crystal & symmetry & method & mean electronic relative permittivity & long-wavelength refractive index (mean over directions) \\
\hline
ZnMgGeO$_{4}$ & No. 12 & GGA-PBE & 3.681 & 1.919 \\